Calculations on trigonal CrRu$_3$Ga$_2$ in P-3m1, #164 with r2SCAN yield a total magnetic moment per atom of 0.28 μB/atom. Calculations on cubic In$_4$C$_4$PH$_{12}$ClF$_{12}$ in F-43m, #216 with HSE06 yield a calculated direct band gap of 0.57 eV and a calculated band gap including spin-orbit coupling of 0.46 eV.